Computed values

r2SCAN meta-GGA gives ordered LiMg0.5Cd0.5 [F-43m, cubic] a net spin moment of 0.0 μB per atom.
r2SCAN+U predicts that Fe2NiLi2O5 [C2/m, monoclinic] has a ΔE_f of -1.8 eV atom⁻¹.